According to r2SCAN+rVV10, RbInZrBr<sub>6</sub> (rubidium indium zirconium bromide) (P-31c, trigonal) has a formation enthalpy of -1.49 eV atom⁻¹.